Simulation summary

WMo₂S₂Te₄ [P3m1] by r2SCAN+D3(BJ) -> formation energy per atom -0.4 eV per atom
B2Al3AsSb4 [Cm] by DFT (r2SCAN) -> mean B-site bond distance (CN = 4) 2.319 Å